transition-state theory on HSE06-D3(BJ)//r2SCAN+rVV10 gives bis(2,4-dimethylpentadienyl)ruthenium adsorbed on a full inhibitor layer of acetic acid (bound by AcOH + OH* → C2H3O2* + H2O; 3.4 per nm²) on amorphous SiO2 film surface with an areal OH density of 4.1/nm² (1.45 nm² cell, gas at 10 Pa) (remark: not checked against measurements; one patch of a glass that a learned potential made; the slab has a lower form; with estimated vibrations) a log₁₀ of the equilibrium fractional surface coverage of the undissociated molecule at 250 °C, reactions excluded of -8.1.